NiPtY2 (Amm2) by r2SCAN -> reflectance (450 nm) 53 %, reflectance (550 nm) 56 %, reflectance (633 nm) 55 %, reflectance (650 nm) 56 %